Calculated properties

PET-OMAD-S+D3(BJ) (machine-learned potential) run on I₅LiSn₂ (space group C2, monoclinic), uniaxial [100] strain of -1% finished: E_strain = 0.264 meV per atom, tension-positive uniaxial stress = -0.247 GPa
GGA-PBEsol run on chalcopyrite AlGaN₂, (100)-plane biaxial strain: +2.4% finished: E_strain = 9.367 meV per atom, average of the two in-plane principal stresses (tension taken as positive) = 5.773 GPa
optPBE-vdW run on chalcopyrite Sb₂SnZn, (001)-plane biaxial strain: +3.6% finished: E_strain = 13.92 meV per atom, average of the two in-plane principal stresses (tension taken as positive) = 1.845 GPa
MS0 run on KCd2InSe4 (space group I-42m), +2% biaxial strain in the (001) plane (remark: doubtful: it relaxed to a cell whose proportions differ from the given one's by over 8%) finished: E_strain = 1.545 meV per atom, average of the two in-plane principal stresses (tension taken as positive) = 0.322 GPa
optB88-vdW run on H₄PtSr₂ (space group I4/mmm, tetragonal), (001)-plane biaxial strain: +2% finished: E_strain = 3.441 meV per atom, average of the two in-plane principal stresses (tension taken as positive) = 1.814 GPa
GGA-PBEsol run on zinc-blende BeTe, uniaxial [001] strain of -1.5% finished: E_strain = 1.292 meV per atom, tension-positive uniaxial stress = -1.150 GPa
r²SCAN run on CdTe₅Zn₄ (space group P3m1, trigonal), (0001)-plane biaxial strain: -1% finished: E_strain = 1.818 meV per atom, average of the two in-plane principal stresses (tension taken as positive) = -0.994 GPa
GGA-PBEsol run on MgSe₂Zn (space group R3̄m, rhombohedral), (0001)-plane biaxial strain: +2% finished: E_strain = 6.600 meV per atom, average of the two in-plane principal stresses (tension taken as positive) = 2.752 GPa
MACE-MPA-0+D3(BJ) (machine-learned potential) run on S₂SeTe₂Zn₅ (space group R3m, rhombohedral), uniaxial [11̄00] strain of +1.5% finished: E_strain = 0.959 meV per atom, tension-positive uniaxial stress = 0.876 GPa
PET-OMat-S (machine-learned potential) run on CSZr₂ MAX phase (space group P6₃/mmc, hexagonal), +3% biaxial strain parallel to (101̄0), zero out-of-plane strain finished: E_strain = 32.00 meV per atom, average of the two in-plane principal stresses (tension taken as positive) = 10.05 GPa
rVV10 run on Mo4S3SeTe4 (space group P3m1), -0.8% biaxial strain in the (0001) plane finished: E_strain = 1.691 meV per atom, average of the two in-plane principal stresses (tension taken as positive) = -1.520 GPa
MACE-MPA-0 (machine-learned potential) run on epsilon-Cu3Sn (space group Pmmn), -2.4% biaxial strain in the (010) plane finished: E_strain = 7.673 meV per atom, average of the two in-plane principal stresses (tension taken as positive) = -3.462 GPa
CHGNet 0.3.0 (machine-learned potential) run on L12 GeNi₃ (space group Pm3̄m, cubic), (111)-plane biaxial strain: -3% finished: E_strain = 14.19 meV per atom, average of the two in-plane principal stresses (tension taken as positive) = -7.488 GPa
GGA-PBEsol run on Mg₃S₂SeTe₃Zn₃ (space group Cm, monoclinic), uniaxial [010] strain of -2% finished: E_strain = 1.925 meV per atom, tension-positive uniaxial stress = -1.201 GPa
PET-OMAD-S (machine-learned potential) run on Cd₄S₂SeTe (space group R3m, rhombohedral), uniaxial [11̄00] strain of +1.5% finished: E_strain = 0.797 meV per atom, tension-positive uniaxial stress = 0.628 GPa
GFN1-xTB (tight binding) run on Ge₃Si₆Sn (space group I4̄m2, tetragonal), uniaxial [110] strain of -3% finished: E_strain = 4.824 meV per atom, tension-positive uniaxial stress = -2.116 GPa
PET-OMat-S (machine-learned potential) run on CsH₂RbS₂ (space group Pm, monoclinic), +1.5% biaxial strain parallel to (100), zero out-of-plane strain finished: E_strain = 1.036 meV per atom, average of the two in-plane principal stresses (tension taken as positive) = 0.356 GPa
GGA-PBEsol run on Zn4AsPN6 (space group Cm), -1% biaxial strain in the (010) plane finished: E_strain = 2.378 meV per atom, average of the two in-plane principal stresses (tension taken as positive) = -3.510 GPa
GGA-PBEsol run on GeHfO₇SiSn (space group P1, triclinic), uniaxial [001] strain of -1.2% finished: E_strain = 0.552 meV per atom, tension-positive uniaxial stress = -1.120 GPa
r2SCAN-L run on I₄K₂Se (space group I4/mmm, tetragonal), [001]–[110] shear strain: +1.12% finished: E_strain = 0.071 meV per atom, tangential stress = 0.042 GPa
PET-MAD-S 1.6+D3(BJ) (machine-learned potential) run on Al₂GaP₃ (space group P3m1, trigonal), (0001)-plane biaxial strain: -3.6% finished: E_strain = 32.91 meV per atom, average of the two in-plane principal stresses (tension taken as positive) = -7.705 GPa
rVV10 run on Cl₆Rb₂Zr (space group R3̄, rhombohedral), (112̄0)-plane biaxial strain: +1.2% finished: E_strain = 0.864 meV per atom, average of the two in-plane principal stresses (tension taken as positive) = 0.397 GPa
DFT-LDA run on Pt2SeS (space group Fmmm), -2.25% uniaxial strain along [100], other dimensions held finished: E_strain = 6.450 meV per atom, tension-positive uniaxial stress = -4.508 GPa
GFN1-xTB (tight binding) run on Al₆As₅Sb (space group P3m1, trigonal), (0001)-plane biaxial strain: -3% finished: E_strain = 17.06 meV per atom, average of the two in-plane principal stresses (tension taken as positive) = -4.270 GPa